Calculated properties

[Boltzmann equation in r²SCAN+rVV10, with Bi's mass set to 121.8] Bi3Cd2PSn2 [C2], temperature: 300, mass of: Bi, mass: 121.8 (remark: without scattering by electrons; metallic, and in good metals electrons carry most of the heat; the lattice part leaves out scattering by electrons, so may be too high): lattice thermal conductivity along b at 300 K by the Boltzmann equation in r2SCAN, with one element's mass changed = 1.26 W/(m K), lattice thermal conductivity along c at 300 K by the Boltzmann equation in r2SCAN, with one element's mass changed = 1.17 W/(m K)
[Boltzmann equation in r²SCAN, with Hf's mass set to 91.2] HfInNTi [P-3m1], temperature: 300, mass of: Hf, mass: 91.2 (remark: without scattering by electrons; metallic, and in good metals electrons carry most of the heat; the lattice part leaves out scattering by electrons, so may be too high): lattice thermal conductivity along b at 300 K by the Boltzmann equation in r2SCAN, with one element's mass changed = 20.68 W/(m K), lattice thermal conductivity along c at 300 K by the Boltzmann equation in r2SCAN, with one element's mass changed = 6.08 W/(m K)
[Boltzmann equation in r²SCAN, with Eu's mass set to 24] EuIr4In2Ge4 [I-42m], temperature: 300, mass of: Eu, mass: 24.0 (remark: without scattering by electrons or spins): lattice thermal conductivity along b at 300 K by the Boltzmann equation in r2SCAN, with one element's mass changed = 3.78 W/(m K), lattice thermal conductivity along c at 300 K by the Boltzmann equation in r2SCAN, with one element's mass changed = 4.60 W/(m K)
[Boltzmann equation in r²SCAN, with Se's mass set to 32] GeSc2Se [I4_1/amd], temperature: 300, mass of: Se, mass: 32.0 (remark: without scattering by electrons; metallic, and in good metals electrons carry most of the heat; the lattice part leaves out scattering by electrons, so may be too high): lattice thermal conductivity along b at 300 K by the Boltzmann equation in r2SCAN, with one element's mass changed = 24.99 W/(m K), lattice thermal conductivity along c at 300 K by the Boltzmann equation in r2SCAN, with one element's mass changed = 15.69 W/(m K)
[Boltzmann equation in r²SCAN, with Fe's mass set to 101.1] SrFeO4 [I41/a], temperature: 300, mass of: Fe, mass: 101.1 (remark: without scattering by spins): lattice thermal conductivity along b at 300 K by the Boltzmann equation in r2SCAN, with one element's mass changed = 2.17 W/(m K), lattice thermal conductivity along c at 300 K by the Boltzmann equation in r2SCAN, with one element's mass changed = 1.32 W/(m K)
[Boltzmann equation in r²SCAN, with Y's mass set to 20] orthorhombic yttrium chromite, temperature: 300, grain: 20, mass of: Y, mass: 20.0 (remark: without scattering by spins): lattice thermal conductivity along b at 300 K by the Boltzmann equation in r2SCAN, with one element's mass changed = 13.36 W/(m K), lattice thermal conductivity along c at 300 K by the Boltzmann equation in r2SCAN, with one element's mass changed = 13.82 W/(m K), mean lattice thermal conductivity in grains of 20 nm at 300 K by the Boltzmann equation in r2SCAN, with one element's mass changed = 6.26 W/(m K)
[Boltzmann equation in r²SCAN, with Ti's mass set to 140] Ce5Ti2O12 [C2/m], temperature: 300, mass of: Ti, mass: 140.0 (remark: without scattering by electrons or spins; metallic, and in good metals electrons carry most of the heat; the lattice part leaves out scattering by electrons, so may be too high): lattice thermal conductivity along b at 300 K by the Boltzmann equation in r2SCAN, with one element's mass changed = 4.76 W/(m K), lattice thermal conductivity along c at 300 K by the Boltzmann equation in r2SCAN, with one element's mass changed = 3.26 W/(m K)
[Boltzmann equation in r²SCAN, with Ca's mass set to 137.3] Ca4RuO6 [R-3c], temperature: 300, mass of: Ca, mass: 137.3 (remark: without scattering by spins): lattice thermal conductivity along b at 300 K by the Boltzmann equation in r2SCAN, with one element's mass changed = 3.31 W/(m K), lattice thermal conductivity along c at 300 K by the Boltzmann equation in r2SCAN, with one element's mass changed = 4.78 W/(m K)
[Boltzmann equation in r²SCAN+rVV10, with Ga's mass set to 7] GaHf2N [P6_3/mmc], temperature: 300, mass of: Ga, mass: 7.0 (remark: without scattering by electrons; metallic, and in good metals electrons carry most of the heat; the lattice part leaves out scattering by electrons, so may be too high): lattice thermal conductivity along b at 300 K by the Boltzmann equation in r2SCAN, with one element's mass changed = 61.65 W/(m K), lattice thermal conductivity along c at 300 K by the Boltzmann equation in r2SCAN, with one element's mass changed = 34.60 W/(m K)
[Boltzmann equation in r²SCAN+rVV10, with Tm's mass set to 123.2] SnTeTm2 [R-3m], temperature: 300, mass of: Tm, mass: 123.2 (remark: without scattering by electrons; metallic, and in good metals electrons carry most of the heat; the lattice part leaves out scattering by electrons, so may be too high): lattice thermal conductivity along b at 300 K by the Boltzmann equation in r2SCAN, with one element's mass changed = 12.54 W/(m K), lattice thermal conductivity along c at 300 K by the Boltzmann equation in r2SCAN, with one element's mass changed = 12.69 W/(m K)
[Boltzmann equation in r²SCAN, with O's mass set to 26] Li2Cd5O5 [Amm2], temperature: 300, mass of: O, mass: 26.0 (remark: without scattering by electrons; metallic, and in good metals electrons carry most of the heat; the lattice part leaves out scattering by electrons, so may be too high): lattice thermal conductivity along b at 300 K by the Boltzmann equation in r2SCAN, with one element's mass changed = 3.82 W/(m K), lattice thermal conductivity along c at 300 K by the Boltzmann equation in r2SCAN, with one element's mass changed = 1.59 W/(m K)
[Boltzmann equation in r²SCAN, with Cd's mass set to 300] CdIn4Sb4Se [R3m], temperature: 300, mass of: Cd, mass: 300.0 (remark: without scattering by electrons): lattice thermal conductivity along b at 300 K by the Boltzmann equation in r2SCAN, with one element's mass changed = 4.82 W/(m K), lattice thermal conductivity along c at 300 K by the Boltzmann equation in r2SCAN, with one element's mass changed = 2.39 W/(m K)